Calculations on C4 Hf1 Nb1 Si2 (P3m1, No. 156) with r2SCAN+rVV10 yield a volume of 13 Å³/atom.
Calculations on O1-nickel dioxide (+0.8% uniaxial strain along [1-100]) with LDA (remark: doubtful: it relaxed to a cell whose proportions differ from the given one's by over 8%) yield a volume of 9 Å³/atom.